Simulation summary

Q: What does TM give for Cu_i^{×} in SnSi7 [P2_1/m, no. 11] (32-atom supercell, Si-rich conditions) (remark: doubtful: it includes the strain energy of another functional's geometry)?
A: The E_f is 0.9 eV.

Q: What does DFT (PBEsol) give for Cd_Te^{×} (site 3 of 3) in Pb2Cd6Se5Te3 [P1, no. 1] (relative to the pure elements, supercell of 32 atoms)?
A: The E_f is 2.3 eV.

Task: estimate the DFT (r2SCAN) result for Cs_i^{×} in CsCaN3O6 [R3, no. 146] (relative to the pure elements, supercell of 44 atoms).
Answer: E_f 1.7 eV

Q: What does PET-MAD-S 1.6 (machine-learned potential) give for Vac_Ru^{×} in La2RuSi [R3m, no. 160] (relative to the pure elements, supercell of 28 atoms)?
A: The E_f is 1.5 eV.

Q: What does SG4 give for Al_As^{×} (next to 4 In) in In4AlAs4Sb [I-4m2, no. 119] (relative to the pure elements, supercell of 30 atoms) (remark: doubtful: it includes the strain energy of another functional's geometry)?
A: The E_f is 2.3 eV.

Q: What does GAM give for a neutral In vacancy (site 2 of 4) in In4Ga2PAs5 [P1] (36-atom cell, from the pure elements) (remark: doubtful: it includes the strain energy of another functional's geometry)?
A: The E_f is 2.7 eV.

Q: What does HSE06+D3(BJ) give for Hf_Zr^{×} (site 1 of 2) in Hf2Zr2Se5Te3 [P3m1, no. 156] (relative to the pure elements, supercell of 36 atoms) (remark: doubtful: it includes the strain energy of another functional's geometry)?
A: The E_f is 0.1 eV.

Task: estimate the DFT (r2SCAN) result for Vac_Al^{×} (site 1 of 6) in GaAl6P3As4 [Imm2, no. 44] (relative to the pure elements, supercell of 28 atoms).
Answer: E_f 4.5 eV

Q: What does hybrid DFT (HSE06) give for Vac_Bi^{×} in Y3As2Bi [P-3m1, no. 164] (relative to the pure elements, supercell of 24 atoms) (remark: doubtful: it includes the strain energy of another functional's geometry)?
A: The E_f is 2.5 eV.

Task: estimate the hybrid DFT (HSE06) result for a neutral K-on-Rb antisite (site 1 of 3) in Rb3KAg2P2 [Pm] (32-atom cell, from the pure elements) (remark: doubtful: it includes the strain energy of another functional's geometry).
Answer: E_f -0.1 eV

Task: estimate the DFT (PBEsol) result for Vac_Sr^{×} in SrCaCuGe2Si [Fmmm, no. 69] (relative to the pure elements, supercell of 24 atoms).
Answer: E_f 3.4 eV

Task: estimate the hybrid DFT (HSE06) result for a neutral O vacancy (next to 1 Ta and 2 Ti) in TiTaO4 [P21/c] (36-atom cell, from the pure elements) (remark: doubtful: it includes the strain energy of another functional's geometry).
Answer: E_f 7.8 eV

Task: estimate the hybrid DFT (HSE06) result for Ge_Cd^{×} in Cu2CdGeSe4 (copper cadmium germanium selenide) [Pc, no. 7] (relative to the pure elements, supercell of 32 atoms) (remark: doubtful: it includes the strain energy of another functional's geometry).
Answer: E_f 1.9 eV

Q: What does SOGGA11 give for La_Cu^{×} (6-fold site) in LaCu7O12 [Im-3, no. 204] (relative to the pure elements, supercell of 40 atoms) (remark: doubtful: it includes the strain energy of another functional's geometry)?
A: The E_f is -3.6 eV.

Task: estimate the r²SCAN+D3(BJ) result for Vac_Hf^{×} in CdI2-type hafnium ditelluride (27-atom supercell, Hf-rich conditions).
Answer: E_f 4.9 eV

Task: estimate the DFT-LDA result for Sr_i^{×} in SrGa2O4 (strontium gallate) [I-42d, no. 122] (relative to the pure elements, supercell of 28 atoms) (remark: doubtful: it includes the strain energy of another functional's geometry).
Answer: E_f 1.4 eV

Task: estimate the DFT (r2SCAN) result for a neutral Zr-on-Hf antisite in HfZrO4 [I41md] (24-atom cell, from the pure elements).
Answer: E_f 0.1 eV

Task: estimate the PET-OMAD-S (machine-learned potential) result for a neutral Pt vacancy (14-fold site) in Sc5IrPt4 [P4/mmm] (40-atom cell, from the pure elements).
Answer: E_f 2.5 eV

Q: What does r²SCAN+SOC give for W_Nb^{×} in Nb2W3Mo2 [R-3m, no. 166] (relative to the pure elements, supercell of 28 atoms)?
A: The E_f is 0.3 eV.

Q: What does DFT (r2SCAN) give for Sb_Ge^{×} in Au4GeSb3 [Pm-3m, no. 221] (relative to the pure elements, supercell of 32 atoms)?
A: The E_f is -0.5 eV.

Q: What does PET-MAD-S 1.6 (machine-learned potential) give for a neutral W-on-Mo antisite (next to 8 Mo) in WMo8 [I4/mmm] (27-atom cell, W-rich)?
A: The E_f is 0.0 eV.

Q: What does DFT (r2SCAN) give for a neutral Sc vacancy (16-fold site) in ScFe3 [R-3m] (36-atom cell, Fe-rich) (remark: doubtful)?
A: The E_f is 3.6 eV.

Task: estimate the r²SCAN+rVV10 result for Vac_Co^{×} in ZrCoZn4 [Pmma, no. 51] (relative to the pure elements, supercell of 24 atoms).
Answer: E_f -0.1 eV

Task: estimate the PET-OMAD-S (machine-learned potential) result for a neutral S vacancy (site 4 of 4) in PbSn2ZnS4 [Cm] (32-atom cell, from the pure elements).
Answer: E_f 2.1 eV